- loss of one I atom from adsorbed SiBrI3 to the surface, forming SiBrI2* and I*, on Si-terminated Mo3Si(110): rev-vdW-DF2 (remark: the barrier may be too low, as DFT didn't follow the whole path; it probably has a faster way to split) TS Si···I distance (bond cleavage) 3.37 Å, magnitude of the imaginary frequency at the transition state in the rigid-slab approximation 30 1/cm, total net Bader charge of the adsorbed species in the TS geometry -0.62 e, zero-point energy correction to the forward activation energy -0.01 eV